Compound  Space group  System  Method  Remark  Result
ZnRhF₆  R3̄  (101̄0)-oriented surface, 5.8 Å film  PBEsol  -  magnetic moment 0.12 μB per atom
kagome-staircase nickel orthovanadate  -  Co_V center, 1 in 4  r²SCAN  -  lattice constant a 5.855 Å; lattice constant b 11.33 Å; lattice constant c 8.197 Å; mean distance from the doped site to its 4 nearest neighbours 1.829 Å; change in volume per atom -0.726 %
SrPt2ZnGe  I-4m2  (100) surface, 8.7 Å film  HSE06  -  theoretical band gap 0.00 eV
HfIrPtNi  Pmmm  -  r²SCAN  -  density of states within about 0.4 eV of the Fermi level 0.448 states/eV per atom; spin polarisation near the Fermi level -40.45 %; largest spin moment on one atom 0.535 μB
Ga₅BAs₆  P1  S_As center (site 5 of 6), 1 in 24  LDA  doubtful: it includes the strain energy of another functional's geometry  substitution energy -0.29 eV
Al2SiS  I-42d  -  LDA  -  theoretical band gap 1.00 eV
La₂AgSi  P2₁/m  -  r2SCAN+rVV10  -  density of states within about 0.2 eV of the Fermi level 0.973 states/eV per atom
HgZn₂S₃  Pmm2  -  TASK  -  theoretical widest gap near the Fermi level 2.061 eV; theoretical gap between filled and empty levels 2.061 eV
ordered In₀.₅Al₀.₅Te  R3m  (112̄0)-oriented surface, 4.1 Å film  PET-OMAD-S (machine-learned potential)  -  surface energy 0.14 J/m²
V₂AlGa₂  P1  -  r2SCAN+rVV10  -  density of states within about 0.4 eV of the Fermi level 0.424 states/eV per atom
CuBiSeTe  -  Se_Cu⁰ center in a sheet, 32-atom cell, from the pure elements  r²SCAN  -  formation energy 1.70 eV
IrGaO₄  I4₁md  -  r²SCAN  -  density of states within about 0.4 eV of the Fermi level 0.355 states/eV per atom